1. CaPtZn11 (space group C2/m): r2SCAN meta-GGA universal anisotropy index 0.84